According to r²SCAN ΔSCF on r²SCAN+rVV10 geometries, a surface Ni atom (bonded to 6 Si, and to Co of the adsorbate; 1.4 Å below the adsorbate-free surface's top heavy atom) beside intact adsorbed CoCp(CO)2 on bare (010) surface of NiSi (space group Pnma, b < a and b < c) (coverage 0.89 per nm²) (remark: its lab check passed, but had no case like this; the thin slab distorts; the surface is metastable, as it has a lower form; partly dissociated, with a bond stretched by over 18%; its calibration, in a metal, may not carry over; a bond of the surface opens) has a BE(Ni 2p3/2) relative to the Fermi edge with single-line experimental calibration of 853.46 eV.
According to PBEsol ΔSCF on r²SCAN+rVV10 geometries, a surface Ni atom (bonded to 6 Al and 4 Ni, and to C of the adsorbate; 0.1 Å below the adsorbate-free surface's top heavy atom; one of 2 alike) beside reacted hexafluorobutadiene (split into 2 × F (on Al) and C4F4 (on Al and Ni)) on pristine NiAl (110) facet (coverage 1.08 per nm²) (remark: its lab check passed, but had no case like this; other products may be lower) has a BE(Ni 2p3/2) relative to the Fermi edge with single-line experimental calibration of 852.79 eV and a Ni 2p3/2 binding energy shift relative to the substrate peak of -0.08 eV.